DFT results

crystal & system & theory & remark & result \\
\hline
bare copper(111) & reaction Hf(OtBu)4 → C16H35HfO4* + H* (by C-H scission; Hf(OtBu)4 = tetrakis(tert-butoxo)hafnium) at a full inhibitor layer of butanethiol (bound by BuSH → C4H9S* + ½ H2; 6.1 per nm²), less one molecule per cell,, simulation cell cross-section 1.48 nm² & r2SCAN+rVV10 & not checked against measurements; a surface atom is drawn up, over an unknown barrier & final-state energy with products adsorbed, relative to reactants at infinite separation 1.21 eV \\
bare ruthenium(0001) & reaction [C5H5N]* + Ru(PhEt)(Et-chd) → [C5H5N]Ru(PhEt)* + Et-chd (Ru(PhEt)(Et-chd) = (1-ethyl-1,4-cyclohexadiene)(ethylbenzene)ruthenium) at a full inhibitor layer of pyridine (bound by pyridine → pyridine*; 2.5 per nm²), less one molecule per cell,, simulation cell cross-section 1.57 nm² & rev-vdW-DF2//r2SCAN+rVV10 & not checked against measurements & reaction energy from the separated reactants to the separated products -1.20 eV \\